Within r2SCAN+rVV10, RbIBr3 (Pmmn) is found to have a N(E_F) including spin-orbit coupling of 0.10 per eV per atom.
Zr₆Ir₅Cu (#71) was studied in r2SCAN, where its N(E_F) including spin-orbit coupling equals 0.83 per eV per atom and its atomization energy per atom with SOC equals 6.54 eV atom⁻¹.
TiMnPt₁₄ (#123) was studied in r2SCAN, where its N(E_F) including spin-orbit coupling equals 1.05 per eV per atom and its atomization energy per atom with SOC equals 5.36 eV atom⁻¹.
Within r2SCAN, W₃FeB₃ (#63) is found to have a N(E_F) including spin-orbit coupling of 0.35 per eV per atom and an atomization energy per atom with SOC of 6.93 eV atom⁻¹.
Pd6Au2Sn (P42/mnm) was studied in r2SCAN, where its N(E_F) including spin-orbit coupling equals 0.42 per eV per atom.
Within r2SCAN+rVV10, CsGaSnTe₃ (#63) is found to have a N(E_F) including spin-orbit coupling of 0.06 per eV per atom.
Hf₃Ir₂Zn (#65) was studied in r2SCAN, where its N(E_F) including spin-orbit coupling equals 0.61 per eV per atom and its atomization energy per atom with SOC equals 6.13 eV atom⁻¹.
Within r2SCAN, Y₂Au₆Zn (#164) is found to have a N(E_F) including spin-orbit coupling of 0.37 per eV per atom.
Within r2SCAN, Sc₃NiIr (#59) is found to have a N(E_F) including spin-orbit coupling of 0.93 per eV per atom and an atomization energy per atom with SOC of 5.22 eV atom⁻¹.
Within r2SCAN, VMoIrPt (Pmmm) is found to have a N(E_F) including spin-orbit coupling of 0.52 per eV per atom.
Within r2SCAN, La₅Pd₂Sn (#140) is found to have a N(E_F) including spin-orbit coupling of 0.92 per eV per atom.
Within r2SCAN, W₆B₄C (#55) is found to have a N(E_F) including spin-orbit coupling of 0.28 per eV per atom and an atomization energy per atom with SOC of 7.31 eV atom⁻¹.